Simulation summary

B2 PdIn, +0.8% uniaxial strain along [110] by DFT (PBEsol) -> atomic volume 17 A^3/atom
HfTiNS (space group P-3m1) by MACE-MPA-0 (machine-learned potential) -> atomic volume 13 A^3/atom
Mg4PdGa (space group I422) by HSE06 hybrid DFT -> atomic volume 19 A^3/atom
BaSrRh2Co2As4 (space group C222) by HSE06 hybrid DFT -> atomic volume 19 A^3/atom
Zr5Pt3 (space group P-4m2) by PET-MAD-S 1.6 (machine-learned potential) -> atomic volume 19 A^3/atom
NiAs-type BaO (space group P63/mmc), started as P63/mmc by rigid-ion Morse (force field) -> atomic volume 21 A^3/atom
HgIn4P4S (space group R3m) by r2SCAN meta-GGA -> atomic volume 26 A^3/atom
RbZn4P2As (space group P4/mmm) by PET-OMat-S (machine-learned potential) -> atomic volume 22 A^3/atom
Sn2GeSi2C (space group Cm) by r2SCAN meta-GGA -> atomic volume 21 A^3/atom
ScCoH6 (space group R-3m) by DFT (PBEsol) -> atomic volume 6 A^3/atom
ordered In0.5Al0.5N (space group Cm) by PET-MAD-S 1.6 (machine-learned potential) -> atomic volume 13 A^3/atom
Ag4Ti2SeSTe4 (space group Cm) by HISS+SOC -> atomic volume 29 A^3/atom
MnHgS2 (space group Pmc21) by r2SCAN+rVV10 (remark: not the ground state) -> atomic volume 24 A^3/atom
V2Pd (space group Fmmm) by DFT (PBEsol) -> atomic volume 13 A^3/atom
HfPtZn2 (space group F-43m) by WC -> atomic volume 16 A^3/atom
La4As (space group Pm-3m) by HISS+SOC -> atomic volume 40 A^3/atom